[optB88-vdW] trigonal Y3Sb2S(10-10) in P-3m1, no. 164, 14.4 Å thick film (remark: doubtful: it includes the strain energy of another functional's geometry): surface energy per unit area = 1.50 J m⁻²
[MS-B86bl] SrAu2AgZn2 in P-3m1, (10-10) surface, 11.6 Å film (remark: doubtful: it includes the strain energy of another functional's geometry): surface energy per unit area = 0.97 J m⁻²
[LDA] hexagonal SnCu3(11-20) in P6_3/mmc, no. 194, 11.0 Å thick film (remark: doubtful: it includes the strain energy of another functional's geometry): surface energy per unit area = 1.59 J m⁻²
[LDA] tetragonal AlNi2Mg(110) in P4/mmm, no. 123, 8.1 Å thick film (remark: doubtful: it includes the strain energy of another functional's geometry): surface energy per unit area = 1.69 J m⁻²
[HSEsol] tetragonal Pt2Ta(001) in I4/mmm, no. 139, 4.2 Å thick film (remark: doubtful: it includes the strain energy of another functional's geometry): surface energy per unit area = 2.93 J m⁻²
[r²SCAN] tetragonal CuNiZr4(101) in P4/mcc, no. 124, 4.0 Å thick film: surface energy per unit area = 1.80 J m⁻²
[PBEsol] orthorhombic Sc3GeTe2(010) in Fddd, no. 70, 8.5 Å thick film: surface energy per unit area = 0.64 J m⁻²
[vdW-DF-cx] K2NiF4-type distrontium ruthenate(001), 6.3 Å thick film (remark: doubtful: it includes the strain energy of another functional's geometry): surface energy per unit area = 0.94 J m⁻²
[MEAM (force field)] tetragonal CoCr2(001) in I4/mmm, no. 139, 11.1 Å thick film: surface energy per unit area = 2.10 J m⁻²
[LDA] Sc4N2Se3 in C2/m, (010) surface, 7.3 Å film (remark: doubtful: it includes the strain energy of another functional's geometry): surface energy per unit area = 1.22 J m⁻²
[PBEsol] orthorhombic In4Au3Sb2(010) in Immm, no. 71, 9.4 Å thick film: surface energy per unit area = 0.54 J m⁻²
[PBEsol] monoclinic Au2PtLa8(110) in C2/m, no. 12, 5.0 Å thick film: surface energy per unit area = 0.82 J m⁻²
[r²SCAN] tetragonal SnMg7(100) in I4/mmm, no. 139, 11.2 Å thick film: surface energy per unit area = 0.76 J m⁻²
[EAM (force field)] tetragonal CuAgMg4(100) in I422, no. 97, 16.2 Å thick film: surface energy per unit area = 0.57 J m⁻²
[PBEsol] monoclinic Sc6Se2S3(010) in C2/m, no. 12, 11.0 Å thick film: surface energy per unit area = 1.15 J m⁻²
[SG4] hexagonal Sn2InLa6(10-10) in P-62m, no. 189, 22.6 Å thick film (remark: doubtful: it includes the strain energy of another functional's geometry): surface energy per unit area = 0.94 J m⁻²